DFT results

- Ca2Bi2Se5 (space group #164): r2SCAN+rVV10 electrons per atom (filled shells, Bi 6s) 2.0, band centre from the valence band top (filled shells, Bi 6s) -10.36 eV, electrons per atom (filled shells, Bi 6p) 2.3, electrons per atom (filled shells, Se 4p) 4.9, band centre from the valence band top (filled shells, Se 4p) -2.27 eV
- NaTlAs2O6 (space group #15): r²SCAN electrons per atom (filled shells, Tl 6s) 1.8, band centre from the valence band top (filled shells, Tl 6s) -2.40 eV, electrons per atom (filled shells, Tl 6p) 0.6, band centre from the valence band top (filled shells, Tl 6p) -3.55 eV, electrons per atom (filled shells, As 4s) 0.6, band centre from the valence band top (filled shells, As 4s) -9.34 eV
- Cs3ThBr7 (space group #8): r2SCAN+rVV10 electrons per atom (filled shells, Cs 5p) 6.0, band centre from the valence band top (filled shells, Cs 5p) -7.04 eV, electrons per atom (filled shells, Th 6d) 2.1, electrons per atom (filled shells, Th 5f) 0.6, band centre from the valence band top (filled shells, Th 5f) -1.37 eV, electrons per atom (filled shells, Br 4p) 5.5
- MoFe2ZnN (space group #123): r²SCAN electrons per atom (filled shells, N 2p) 4.2, band centre from the Fermi level (filled shells, N 2p) -7.08 eV
- CsHg2Cl4 (space group #2): r2SCAN+rVV10 electrons per atom (filled shells, Cs 5p) 6.0, band centre from the valence band top (filled shells, Cs 5p) -6.97 eV, electrons per atom (filled shells, Hg 5d) 9.9, band centre from the valence band top (filled shells, Hg 5d) -5.74 eV, electrons per atom (filled shells, Cl 3p) 5.6, band centre from the valence band top (filled shells, Cl 3p) -2.12 eV
- BaCu6Ge2 (space group #123): r²SCAN electrons per atom (filled shells, Ge 4p) 3.6, band centre from the Fermi level (filled shells, Ge 4p) -2.59 eV
- SnGeS2 (space group Pmn21): r2SCAN+rVV10 electrons per atom (filled shells, S 3p) 4.5, band centre from the valence band top (filled shells, S 3p) -3.45 eV
- La3Co2Ge2 (space group Immm): r²SCAN electrons per atom (filled shells, Ge 4s) 1.4, band centre from the Fermi level (filled shells, Ge 4s) -8.38 eV, electrons per atom (filled shells, Ge 4p) 3.1, band centre from the Fermi level (filled shells, Ge 4p) -2.16 eV
- BaYSi4 (space group #55): r²SCAN electrons per atom (filled shells, Ba 5p) 6.0, band centre from the Fermi level (filled shells, Ba 5p) -13.66 eV, electrons per atom (filled shells, Y 4d) 2.4, band centre from the Fermi level (filled shells, Y 4d) -2.45 eV, electrons per atom (filled shells, Si 3p) 3.0, band centre from the Fermi level (filled shells, Si 3p) -3.75 eV
- BaMn4Sb12 (space group #204): r2SCAN+rVV10 electrons per atom (filled shells, Ba 5p) 6.0, band centre from the Fermi level (filled shells, Ba 5p) -14.17 eV, electrons per atom (filled shells, Mn 3d) 5.6, band centre from the Fermi level (filled shells, Mn 3d) -3.26 eV, electrons per atom (filled shells, Sb 5s) 1.8, band centre from the Fermi level (filled shells, Sb 5s) -9.58 eV
- Cs2CrP3O10 (space group #14): r2SCAN+U electrons per atom (filled shells, O 2p) 5.0, band centre from the valence band top (filled shells, O 2p) -3.49 eV
- Pd3Se4 (space group #166): r2SCAN+rVV10 electrons per atom (filled shells, Pd 4d) 8.9, band centre from the Fermi level (filled shells, Pd 4d) -3.45 eV, electrons per atom (filled shells, Se 4p) 4.2, band centre from the Fermi level (filled shells, Se 4p) -3.44 eV
- Y2IrAuIn4 (space group #38): r²SCAN electrons per atom (filled shells, In 5s) 1.1, band centre from the Fermi level (filled shells, In 5s) -6.12 eV, electrons per atom (filled shells, In 5p) 2.3, band centre from the Fermi level (filled shells, In 5p) -3.07 eV
- Zr8C4N3 (space group #12): r²SCAN electrons per atom (filled shells, Zr 4d) 2.7, band centre from the Fermi level (filled shells, Zr 4d) -3.32 eV, electrons per atom (filled shells, C 2p) 3.3, band centre from the Fermi level (filled shells, C 2p) -3.24 eV, electrons per atom (filled shells, N 2p) 4.1, band centre from the Fermi level (filled shells, N 2p) -4.55 eV
- C15H10Cl3HgN3O (space group #2): r2SCAN+rVV10 electrons per atom (filled shells, Hg 5d) 9.9, band centre from the valence band top (filled shells, Hg 5d) -6.36 eV, electrons per atom (filled shells, C 2p) 2.6, band centre from the valence band top (filled shells, C 2p) -5.30 eV, electrons per atom (filled shells, O 2p) 4.7, band centre from the valence band top (filled shells, O 2p) -3.73 eV
- CeAuGe (space group P63/mmc): r²SCAN electrons per atom (filled shells, Ge 4s) 1.4, band centre from the Fermi level (filled shells, Ge 4s) -8.82 eV, electrons per atom (filled shells, Ge 4p) 3.2, band centre from the Fermi level (filled shells, Ge 4p) -2.61 eV
- CoRhAl2 (space group #123): r²SCAN electrons per atom (filled shells, Co 3d) 8.1, band centre from the Fermi level (filled shells, Co 3d) -1.94 eV, electrons per atom (filled shells, Rh 4d) 8.5, band centre from the Fermi level (filled shells, Rh 4d) -3.32 eV, electrons per atom (filled shells, Al 3p) 2.2, band centre from the Fermi level (filled shells, Al 3p) -4.44 eV
- Ca2RuPdN (space group #123): r²SCAN electrons per atom (filled shells, Ru 4d) 7.2, band centre from the Fermi level (filled shells, Ru 4d) -2.10 eV, electrons per atom (filled shells, Pd 4d) 9.7, band centre from the Fermi level (filled shells, Pd 4d) -2.43 eV, electrons per atom (filled shells, N 2p) 4.3, band centre from the Fermi level (filled shells, N 2p) -4.58 eV
- KAlWO5 (space group #15): r²SCAN electrons per atom (filled shells, K 3p) 5.9, band centre from the valence band top (filled shells, K 3p) -10.42 eV, electrons per atom (filled shells, Al 3p) 0.6, band centre from the valence band top (filled shells, Al 3p) -3.18 eV, electrons per atom (filled shells, W 5d) 3.0, band centre from the valence band top (filled shells, W 5d) -4.16 eV
- Ca2Au4Al5 (space group #69): r²SCAN electrons per atom (filled shells, Au 5d) 9.6, band centre from the Fermi level (filled shells, Au 5d) -5.62 eV, electrons per atom (filled shells, Al 3p) 2.6, band centre from the Fermi level (filled shells, Al 3p) -3.57 eV
- Cs2CaZnBi2 (space group #72): r2SCAN+rVV10 electrons per atom (filled shells, Bi 6p) 4.7, band centre from the valence band top (filled shells, Bi 6p) -1.10 eV
- CuCrRhSe4 (space group Imma): r²SCAN electrons per atom (filled shells, Cu 3d) 9.6, band centre from the Fermi level (filled shells, Cu 3d) -2.42 eV, electrons per atom (filled shells, Cr 3d) 4.8, band centre from the Fermi level (filled shells, Cr 3d) -2.19 eV, electrons per atom (filled shells, Rh 4d) 7.9, band centre from the Fermi level (filled shells, Rh 4d) -2.56 eV
- SrPb2Sb2 (space group #166): r2SCAN+rVV10 electrons per atom (filled shells, Pb 6s) 1.8, band centre from the Fermi level (filled shells, Pb 6s) -8.67 eV, electrons per atom (filled shells, Pb 6p) 2.1, electrons per atom (filled shells, Sb 5s) 1.7, band centre from the Fermi level (filled shells, Sb 5s) -9.37 eV, electrons per atom (filled shells, Sb 5p) 4.0
- Li2PaSn3Se6 (space group #12): r2SCAN+rVV10 electrons per atom (filled shells, Pa 6d) 2.5, electrons per atom (filled shells, Pa 5f) 1.9, band centre from the valence band top (filled shells, Pa 5f) -0.97 eV, electrons per atom (filled shells, Sn 5s) 1.9, band centre from the valence band top (filled shells, Sn 5s) -6.25 eV, electrons per atom (filled shells, Sn 5p) 1.6
- C12H21NO (space group P21): r2SCAN+rVV10 electrons per atom (filled shells, C 2p) 2.9, band centre from the valence band top (filled shells, C 2p) -4.83 eV, electrons per atom (filled shells, H 1s) 0.7, band centre from the valence band top (filled shells, H 1s) -5.16 eV, electrons per atom (filled shells, O 2p) 4.8, band centre from the valence band top (filled shells, O 2p) -3.62 eV
- ScHfRhGa (space group #99): r²SCAN electrons per atom (filled shells, Sc 3d) 1.8, band centre from the Fermi level (filled shells, Sc 3d) -2.38 eV, electrons per atom (filled shells, Hf 5d) 3.0, band centre from the Fermi level (filled shells, Hf 5d) -2.90 eV, electrons per atom (filled shells, Rh 4d) 8.3, band centre from the Fermi level (filled shells, Rh 4d) -3.16 eV
- AgCu2GeS4 (space group #121): r²SCAN electrons per atom (filled shells, Ge 4p) 2.2, electrons per atom (filled shells, S 3p) 4.7, band centre from the Fermi level (filled shells, S 3p) -3.67 eV
- Y2ZnGa2 (space group #12): r²SCAN electrons per atom (filled shells, Ga 4p) 2.7, band centre from the Fermi level (filled shells, Ga 4p) -2.12 eV
- Y2PdAu3Al4 (space group #115): r²SCAN electrons per atom (filled shells, Y 4d) 2.0, band centre from the Fermi level (filled shells, Y 4d) -2.29 eV, electrons per atom (filled shells, Pd 4d) 9.4, band centre from the Fermi level (filled shells, Pd 4d) -3.48 eV, electrons per atom (filled shells, Au 5d) 9.5, band centre from the Fermi level (filled shells, Au 5d) -5.76 eV
- EuMg2H6 (space group #123): r²SCAN electrons per atom (filled shells, Eu 5d) 1.8, band centre from the Fermi level (filled shells, Eu 5d) -5.19 eV, electrons per atom (filled shells, Eu 4f) 6.9, band centre from the Fermi level (filled shells, Eu 4f) -0.36 eV, electrons per atom (filled shells, H 1s) 1.4, band centre from the Fermi level (filled shells, H 1s) -5.07 eV
- Ag14ZnGe (space group #38): r²SCAN electrons per atom (filled shells, Ge 4p) 3.3, band centre from the Fermi level (filled shells, Ge 4p) -3.40 eV
- Nb2WPd (space group #65): r²SCAN electrons per atom (filled shells, Nb 4d) 4.2, band centre from the Fermi level (filled shells, Nb 4d) -2.27 eV, electrons per atom (filled shells, W 5d) 4.9, band centre from the Fermi level (filled shells, W 5d) -2.50 eV, electrons per atom (filled shells, Pd 4d) 9.2, band centre from the Fermi level (filled shells, Pd 4d) -3.50 eV